{"formula": "(130) Bi3AlO6 surface", "sg": "Cmc21", "case": "outermost layer O, subsurface Bi, from the bulk band edges", "xc": "r²SCAN", "electron affinity χ [eV]": 2.5}
{"formula": "(10-10) C40 chromium disilicide surface", "sg": "P6222", "case": "outermost layer a half-occupied layer of Si, subsurface Si, from the bulk band edges", "xc": "HSE06", "electron affinity χ [eV]": 3.3}